r²SCAN run on In3Pd2 in P-3m1, (11-20)-oriented surface, t_film = 4.5 Å finished: mean distance to the nearest neighbour = 2.787 Å, distance between the film's outermost nuclei = 2.695 Å, shortest distance between two atoms = 2.783 Å
GGA-PBEsol run on Fe2V5Nb in I4/mmm finished: density of states within about 0.4 eV of the Fermi level = 0.851 states/eV per atom, energy of mixing from Nb3Fe and V3Fe in the P4/mmm structure = 57.35 meV/atom
GGA-PBEsol run on Sn2IrEu in Cmcm, (0 0 1)-oriented surface, t_film = 3.7 Å finished: work function = 4.19 eV
LDA run on Ga3NiRh2Zr3 in P-62m, (10-10)-oriented surface, t_film = 18.5 Å (remark: doubtful: it includes the strain energy of another functional's geometry) finished: surface energy = 2.42 J/m²
MS-PBEl run on Sn2Ti2TaSe10 in C2/m, two-dimensional structure, 2L finished: work function = 5.30 eV
rMGGAC run on SrSb2Se4 in Fdd2 finished: computed widest gap near the Fermi level = 1.862 eV, computed gap between filled and empty levels = 1.862 eV
OFR2 run on Sn3Ge5Se5Te3 in Pm, Vac_Ge^{0} (site 1 of 5), 32 atoms per supercell, pure elements as reference (remark: doubtful: it includes the strain energy of another functional's geometry) finished: defect formation energy = 1.32 eV
DD-RSH-CAM run on Au3Rb2CsAs2 in R-3m, Vac_As^{0}, supercell size: 32 atoms finished: largest spin moment on one atom = 0.017 μB
HSE run on HfSiC2 in P-4m2, Ga_Si, substitution level 1/8 (remark: doubtful: it includes the strain energy of another functional's geometry) finished: substitution energy = 1.29 eV
HSE run on CoLiRb2Cl6 in P-3m1, (11-20)-oriented surface, t_film = 13.7 Å finished: surface energy = 0.17 J/m²
r²SCAN run on Cs2TaBr2I4 in C2/m, (110) surface, 12.9 Å film finished: work function = 3.74 eV
MACE-MPA-0 (machine-learned potential) run on CoRh2Ir8 in C2/m, (0 0 1)-oriented surface, t_film = 11.6 Å finished: surface energy = 2.88 J/m²
HSE run on InNi5V in P4/mmm finished: density of states within about 0.4 eV of the Fermi level = 0.463 states/eV per atom
HSE run on BaCaSn in Pnma finished: energy of formation = -0.77 eV per atom
HISS run on InCd2NaS4 in I-42m, In_Na^{0}, supercell size: 32 atoms finished: computed widest gap near the Fermi level = 1.699 eV, computed gap between filled and empty levels = 0.661 eV
r²SCAN+D3(BJ) run on Ta3WRu2 in P4/mmm, neutral Ru-on-Ta antisite (14-fold site), 24-atom cell, from the pure elements finished: defect formation energy = 1.30 eV
MACE-MPA-0 (machine-learned potential) run on Ti2HfC3 in I4/mmm finished: elastic constant C44 = 171.3 GPa, Poisson's ratio (Hill average) = 0.189, longitudinal speed of sound in a polycrystal = 8.053 km/s, transverse speed of sound in a polycrystal = 4.989 km/s, elastic Debye temperature = 733.7 K
LDA run on AuZr3Hf3Sb2 in P31m finished: density of states within about 0.4 eV of the Fermi level = 0.680 states/eV per atom
r²SCAN+rVV10 run on CdIn2Se4 in I41/amd, Pb substituting for In, 1 in 8 finished: substitution energy = 1.28 eV
PBEsol+SOC run on Cu4NiRh in P4/mmm, (1 1 0)-oriented surface, t_film = 3.6 Å finished: largest spin moment on one atom = 0.513 μB, largest orbital moment on one atom, in size = 0.082 μB
GGA-PBEsol run on Sn2SrRbCsS4 in Cm finished: energy of formation = -1.13 eV per atom
LDA run on Co4Pt3Pd in P4/mmm, Fe substituting for Pt (site 2 of 2), 16.7% Fe finished: density of states within about 0.4 eV of the Fermi level = 1.252 states/eV per atom, spin polarisation near the Fermi level = -57.27 %, net spin moment of the cell = 19.36 μB, largest spin moment on one atom = 2.748 μB
LDA run on Mo2SSeTe2 in Cm, sheet, 4 layers finished: computed smallest direct gap = 0.811 eV
optPBE-vdW run on CaY2Se4 in Imma, P substituting for Se (4-fold site), 1 in 32 (remark: doubtful) finished: computed widest gap near the Fermi level = 0.607 eV